DFT results

[LDA] HfZrAl4 in F-43m: volume = 16.7 Å³/atom
[HSEsol] orthorhombic Al3Ga2P3Se3 in Pmm2: volume = 22.0 Å³/atom